Calculated properties

(2×1) phase of Cl-covered Ge(001), neutral Se atom on Ge's site, 1.28 nm² slab cell / r2SCAN+rVV10 / mean length of the Se atom's bonds to the host (in the second atomic layer): 2.60 Å / mean length of the Se atom's bonds to the host (in the third atomic layer (between the dimer rows)): 2.63 Å / mean length of the Se atom's bonds to the host (in the fourth atomic layer (between the dimer rows)): 2.62 Å / mean length of the Se atom's bonds to the host (in the fourth atomic layer (under a dimer row)): 2.58 Å / mean length of the Se atom's bonds to the host (in the sixth atomic layer): 2.61 Å / mean length of the Se atom's bonds to the host (in the ninth atomic layer): 2.61 Å